According to transition-state theory on ωB97M-V//r2SCAN+rVV10, the reaction O-H* + Mo(MeCp)(CO)2(NO) → O-Mo(CO)2(NO)* + MeCpH (Mo(MeCp)(CO)2(NO) = dicarbonyl(methylcyclopentadienyl)(nitrosyl)molybdenum) on amorphous SiO2 with 4.1 OH/nm² (1.45 nm² cell, gas at 10 Pa) (remark: r2SCAN+rVV10 missed its lab check on sticking probabilities; one patch of a glass that a learned potential made; the slab has a lower form) has a log10 of the net rate per site in s⁻¹, ignoring competing reactions (150 °C) of -10.8, a log10 of the net rate per site in s⁻¹, ignoring competing reactions (250 °C) of -8.8, a log10 of the net rate per site in s⁻¹, ignoring competing reactions (350 °C) of -7.5 and a log10 of the net rate per site in s⁻¹, ignoring competing reactions (450 °C) of -6.6.